Simulation summary

## MgSnF6 (space group R-3), (10-14) face, half a layer of F termination above half a layer of F and MgSnF2
DFT-r2SCAN results
surface energy γ: 0.82 J/m2

## Co2ZnGa (space group I4/mmm), (001) surface, ending in half a plane of Co over ZnGa
DFT-r2SCAN results
surface energy γ: 2.20 J/m2